Computed values

[DFT (PBEsol)] Ga2LaYO6 (No. 155) (remark: doubtful: it includes the strain energy of another functional's geometry): alloy formation enthalpy from the R-3c parent compounds GaYO3 and GaLaO3 = 10.91 meV/atom